Simulation summary

When TaPdAl [I4mm, No. 107] is calculated with SOGGA, the volume is 15.1 Å³ per atom.
We ran mBEEF on GaTaO₄ [F4̄3m, No. 216] and found that its volume is 24.7 Å³ per atom.